crystal  symmetry  case  functional  remark  result
amorphous In-Ga-Zn-O (In:Ga:Zn = 3:2:1)  -  O atom (bonded to 2 In and 1 Ga; 2.86 Å from the defect) at an O vacancy holding one H (charge -1; as H on metal; the missing O was bonded to 3 In; nearest metals In at 1.9 Å, In at 2.0 Å, In at 2.4 Å, In at 3.0 Å and Ga at 3.5 Å)  HSE06 on r²SCAN geometries  such values missed their lab check; a learned potential made the glass; metals trap two of the electrons, and in HSE06 such forms are almost never as stable as charge +1  ¹⁷O NMR quadrupolar coupling parameter C_Q 3.51 MHz
amorphous In-Ga-Zn-O (In:Ga:Zn = 1:3:2)  -  O atom (bonded to 1 In and 2 Ga; 2.90 Å from the defect) at an O vacancy (charge +2; the missing O was bonded to 1 In, 1 Ga and 2 Zn; nearest metals Ga at 1.9 Å, Zn at 2.3 Å, Zn at 2.3 Å, In at 2.8 Å and Zn at 3.4 Å)  r²SCAN  not checked against measurements; a learned potential made the glass; without the cell's charged background, about 0.2 eV higher per unit of positive charge; with the core hole its sign may differ  initial-state contribution to the O 1s binding energy shift from the average over O atoms in the defect-free film 0.10 eV; change in the atom's initial-state O 1s binding energy on introducing the defect 0.03 eV
rupture of the Si–N linkage of Si(CH3)2(NH2)-NHSiH3 (a molecular model of SiCN) on attack by HF together with H3PO4 in water  -  1 M pre-complexed etchant, +3 explicit H2O, associative route  LC-ωPBE-D3(BJ)/SMD//B3LYP-D4  this method missed its lab check; the vibrations don't confirm a saddle  free energy of the third transition state (Si-N bond breaking) with respect to the isolated reactants at 25 °C -27.3 kJ/mol
hydrogenated amorphous silicon carbonitride (SiCN:H) with 21% H (modelled as Si46N32C26H28)  -  reaction Si-H + HCl → Si-Cl + H2 of one molecule with one Si-H bond, at one 1.5 Å bond picked as typical, with the attacked Si bonded to H at 1.50, C at 1.78, C at 1.82 and C at 1.97 Å, and the leaving H to 1 Si, in the product  r²SCAN+rVV10  the glass is a bond-switching model  atoms-in-molecules (AIM) charge on the Si undergoing attack 2.81 e; Bader charge of the molecule-derived Cl -0.78 e
Sn on Ga's site near the interface of amorphous HfO2 on amorphous InGa3Zn2O8  -  0.4 Å into the amorphous InGa3Zn2O8 from interface 2, at a site bonded to 4 O  HISS  one site in one model; shallow levels aren't counted  preferred charge state for a Fermi level at the valence band top of amorphous InGa3Zn2O8 1 e; equilibrium charge state at EF = EC in a-InGa3Zn2O8 -1 e
dissociation of adsorbed CH3CH2CH3 into CH3CH2CH2* and H* on Al-terminated NiAl(100)  -  -  r²SCAN+rVV10//rev-vdW-DF2  the same calculation in rev-vdW-DF2 missed its lab check  barrier height from the adsorbed reactant to the transition state 0.96 eV; TS energy vs. gas-phase reactant 0.68 eV
InN(0001) surface with spectator H adatoms away from the reaction site  -  reaction C2H5* + H* → C2H6(g) (recombinative desorption) at two neighbouring top atoms (In-C2H5 and In-H), 75% H coverage of the top-layer atoms, lateral cell area 1.30 nm²  HSE06-D3(BJ)//r²SCAN+rVV10  not checked against measurements; its electronic state is in doubt  reaction energy ΔEr to the isolated products 0.72 eV; reaction energy, final state = products on the surface before desorption 0.22 eV; desorption energy E_des (gaseous product) 0.50 eV
second transition state in the aqueous cleavage of the B-O bond of B(OH)2-OSi(OH)3 (a cluster model of borosilicate glass) by OH⁻  -  6 further explicit waters, etchant at 1 mol/L, associative path; at this point: 2 H transfers  ωB97M-V/SMD//B3LYP-D4  -  Wiberg bond order (WBO) of the boron–oxygen bond to the leaving group 0.79; IAO partial charge of the central B 0.87 e; partial charge on the leaving oxygen from intrinsic atomic orbital analysis -0.92 e
HfSiO4  I41/amd  W on Si's site  DD-RSH-CAM  spin-orbit coupling matters here, and is left out; less sure for a partly filled d or f shell  (-/4-) thermodynamic transition level above the valence band edge 7.49 eV; (-/4-) thermodynamic transition level below the conduction band edge 1.40 eV
amorphous gallium-zinc oxide (1:1 Ga:Zn)  -  O atom (bonded to 1 Ga and 3 Zn; 3.87 Å from the defect) at an O vacancy holding one H (charge -1; as H on metal; the missing O was bonded to 2 Ga and 2 Zn; nearest metals Ga at 1.1 Å, Ga at 1.7 Å, Zn at 2.3 Å, Zn at 2.4 Å and Zn at 3.5 Å)  r²SCAN  not checked against measurements; a learned potential made the glass; metals trap two of the electrons; without the cell's charged background, about 0.2 eV higher per unit of positive charge; with the core hole its sign may differ  initial-state contribution to the O 1s binding energy shift from the average over O atoms in the defect-free film -0.10 eV; change in the atom's initial-state O 1s binding energy on introducing the defect -0.05 eV
TaSi2  P6222  point defect S_i, S on the Si site with the host atom pushed off it, p(H2S) = p(H2) = 1 bar, assuming no compound formation  r²SCAN+rVV10 on rescaled r²SCAN geometries  not checked against measurements  log10 of the equilibrium concentration of dissolved S in atoms per host atom at 100 °C -73.4; log10 of the equilibrium concentration of dissolved S in atoms per host atom at 400 °C -41.8; log10 of the equilibrium concentration of dissolved S in atoms per host atom at 800 °C -27.0
bare Ga2O3(010) in its β phase  -  ordered monolayer of the phosphonic acid C8H19O3P (R-PO(OH)2 → RPO3H* + H*, R = octyl, H* on a surface anion), areal density 4.37 nm⁻², 3-molecule supercell  BEEF-vdW on rev-vdW-DF2 geometries  not checked against measurements; the uncoated surface has a lower, rebuilt form; protons moved, so the layer isn't quite the equation's product  per-molecule reaction energy ΔEr (from the uncoated surface and gaseous reactant, ΔEr < 0 favorable) -3.15 eV
Ge  -  vanadium at an interstitial site, at the measured lattice, charge +1, spin 2, about Td symmetry, nucleus: Ge with 4 Ge at 2.44 to 2.45 Å, 6.19 Å from the atom with the most spin, mean of 12 alike  r²SCAN on HSE06 geometries  a mean over unlike nuclei or directions; the isotropic part lacks core polarization  isotropic component of the germanium-73 hyperfine tensor -1.15 MHz; ⁷³Ge anisotropic hf coupling A_aniso (A∥ = A_iso + 2A_aniso) -0.03 MHz
amorphous In-Ga-Zn-O (In:Ga:Zn = 1:1:4)  -  O atom (bonded to 1 Ga and 3 Zn; 3.59 Å from the defect) at an O vacancy (charge 0; the missing O was bonded to 3 Zn; nearest metals Zn at 1.6 Å, Zn at 1.7 Å, Zn at 2.1 Å, Zn at 3.0 Å and Zn at 3.0 Å)  LAK on r²SCAN geometries  such values missed their lab check; a learned potential made the glass  ¹⁷O NMR quadrupolar coupling parameter C_Q 3.91 MHz
Si- and Sn-codoped o-ZrO2 (Pca2₁), Si at 3.12% and Sn at 3.12% of the cation sublattice  -  cell relaxed to zero stress, single Zr30SiSnO64 SQS, all units switched together via the tetragonal structure  r²SCAN+rVV10  not checked against measurements; the path passes a structure below both polar states  ΔEsw (switching barrier) 8.0 meV per formula unit
Cu  Fm-3m  cleavage through a sheet of Cr on Cu sites in the (100) plane, 3.92 Cr per nm² or 1 per 4 primitive cells of the plane, neutral cell, cut between atomic planes 1.79 Å apart  PBEsol on rescaled r²SCAN geometries  not checked against measurements  relaxed cleavage energy (sum over both faces) 3.71 J m⁻²
bixbyite In2O3  -  C_O–Ti_In center, charge +1, C1 symmetry, local vibrational mode: the 2nd highest of 2  HSE06 at r²SCAN's lattice  its lab check passed, but had no case like this  harmonic wavenumber 718 cm^-1
SiH3OCH(CH2N(CH3)2)(CH3)* → SiH2OCH(CH2N(CH3)2)(CH3)* + H* on the Ni(111) surface  -  -  optB88-vdW//rev-vdW-DF2  not checked against measurements  ΔE_rxn (species adsorbed separately) -1.79 eV
Si  -  In_Si–Pt_Si center, charge 0, spin 1/2, about Cs symmetry, nucleus: Si with 4 Si at 2.34 to 2.36 Å, 6.13 Å from the atom with the most spin, mean of 2 alike  PBEsol on HSE06 geometries  -  ∫(ρ↑ − ρ↓) dV over the atom's Voronoi cell 0.033 electrons
wz-AlN:Mg,Hf with 8.33% Mg and 8.33% Hf as percentages of all cation sites  -  (0001) film, biaxial strain ε = -3%, one Al40Mg4Hf4N48 quasirandom cell, lowest-lying unconstrained +P to −P path found, 48 f.u.  r²SCAN+rVV10  -  volume per cation at the transition state 21.39 Å^3; c/a (TS) 1.697; calculated electronic band gap (at the transition state) 2.69 eV
solid C4N4S4Si (SMILES S=C=N[Si](N=C=S)(N=C=S)N=C=S)  -  I41/a molecular crystal with 8 formula units in the primitive unit cell  r²SCAN-D4//rev-vdW-DF2  the same calculation in rev-vdW-DF2 missed its lab check on differences between like compounds; melting and decomposition are ignored; a very soft mode may overstate the entropy and pressure  base-10 logarithm of the vapor pressure in Pa at 25 °C 0.6; base-10 logarithm of the vapor pressure in Pa at 75 °C 3.2; base-10 logarithm of the vapor pressure in Pa at 125 °C 5.1; subl. temp. (VP = 1 mmHg) 326 K
dissociation of adsorbed NH3 to adsorbed NH2 and H on Mo(110) with 1.7 preadsorbed acetylacetonate ligands per nm²  -  1.75 nm² cell, acac: acetylacetonate  optB88-vdW//rev-vdW-DF2  the same calculation in rev-vdW-DF2 missed its lab check on clean surfaces' barriers; the search may have missed a lower arrangement of the layer; any barrier to entering the layer is left out  TS energy vs. gas-phase reactant -0.10 eV
a bilayer of GaSe-type In2SSe (Se-In-In-S from the bottom) on GaSe-type In2SSe (S-In-In-Se from the bottom) in AbbA BccB stacking  -  sites lettered from the bottom, anions in capitals  optB86b-vdW  not checked against measurements  electrostatic potential offset between vacuum plateaus (top minus bottom) -15.3 mV; interlayer shear mode (SM) frequency for rigid layers 13.4 cm^-1; rigid-layer LBM frequency 24.7 cm^-1; ΔV (electrostatic potential averaged over atomic sites, top layer − bottom layer) -14.7 mV
AlSb (space group F-43m) doped with O to 1.1×10²¹ cm⁻³ (6.25% substitution of Sb)  -  dopants neutral and periodically arranged, cell fixed at undoped r2SCAN+rVV10, Wyckoff site symmetry 3m, no SOC  r²SCAN  not checked against measurements  CBM weight on O 0.6 %; CB edge exchange splitting (minority spin minus majority spin) 0.042 eV